DFT results

CaGdO2 in R-3m by DFT (r2SCAN) → mean Bader basin volume (Ca) 11.7 Å³, mean Bader basin volume (Gd) 16.6 Å³, mean Bader basin volume (O) 14.1 Å³